Simulation summary

Task: estimate the r²SCAN result for Pd5B (space group Cm).
Answer: plasma frequency 4.75 eV, rms Fermi velocity ⟨v_F²⟩^(1/2) 4.60 ×10⁵ m/s, resistivity–mean free path product (ρλ) 11.0 ×10⁻¹⁶ Ω m², lowest Drude plasma frequency 3.88 eV, max. plasma freq. 5.82 eV and best-axis ρλ 6.93 ×10⁻¹⁶ Ω m²

Task: estimate the r²SCAN result for ordered SrGa0.5Al3.5 (space group P-4m2, no. 115).
Answer: plasma frequency 4.12 eV, rms Fermi velocity ⟨v_F²⟩^(1/2) 8.29 ×10⁵ m/s, resistivity–mean free path product (ρλ) 26.0 ×10⁻¹⁶ Ω m², lowest Drude plasma frequency 2.07 eV, max. plasma freq. 4.82 eV and best-axis ρλ 19.5 ×10⁻¹⁶ Ω m²

Task: estimate the r²SCAN result for MoFe2Ge3 (space group Pmc21, no. 26).
Answer: plasma frequency 2.54 eV, rms Fermi velocity ⟨v_F²⟩^(1/2) 3.11 ×10⁵ m/s, resistivity–mean free path product (ρλ) 27.8 ×10⁻¹⁶ Ω m², lowest Drude plasma frequency 1.76 eV, max. plasma freq. 2.92 eV and best-axis ρλ 21.6 ×10⁻¹⁶ Ω m²

Q: What does r²SCAN give for BaY2Zn3 (space group P4/mmm, no. 123)?
A: The plasma frequency is 3.70 eV, the rms Fermi velocity ⟨v_F²⟩^(1/2) is 4.28 ×10⁵ m/s, the resistivity–mean free path product (ρλ) is 16.4 ×10⁻¹⁶ Ω m², the lowest Drude plasma frequency is 2.82 eV, the max. plasma freq. is 4.07 eV and the best-axis ρλ is 13.6 ×10⁻¹⁶ Ω m².